Simulation summary

formula	case	functional	remark	result
monoclinic (P21/c) HfO2 with Sc on 9.38% of the cation sites and V on 9.38% of the cation sites	stress-free, one quasi-random Hf26Sc3V3O64 cell	r²SCAN+rVV10	-	mean Bader charge of Sc 2.11 e; mean Bader charge of Hf 2.72 e; mean Bader charge of V 2.37 e; mean Bader charge of O -1.31 e
scandium-doped Hf₀.₅Zr₀.₅O₂ in the polar Pca2_1 phase, Sc on 12.5% of cation sites with compensating V_O on 3.12% of O sites	coherent with the (111) plane of the polar phase at +2% biaxial strain, in its own most stable orientation, one SQS supercell (Hf₁₄Zr₁₄Sc₄O₆₂)	r²SCAN+rVV10	the best-oriented polar phase is strongly distorted	mean Bader charge of Sc 2.12 e; mean Bader charge of Hf 2.73 e; mean Bader charge of Zr 2.69 e; mean Bader charge of O -1.36 e